Tl2LaCeS4 (P2/m, No. 10); r2SCAN+rVV10; cell volume per atom: 28 Å^3/atom